Simulation summary

## 4H-SiC, Au replacing Si, 4H polytype, charge 0, spin 3/2, on the hexagonal site of Si, about C3v symmetry, nucleus: C with 4 Si at 1.87 to 1.89 Å, 4.77 Å from the atom with the most spin, mean of 6 alike
DD-PBE0 on HSE06 geometries results
isotropic ¹³C hyperfine coupling constant: 4.53 MHz
dipolar part of the ¹³C hyperfine interaction, (A∥ − A_iso)/2: 1.58 MHz
spin density integrated over the atom's Voronoi cell: 0.041 electrons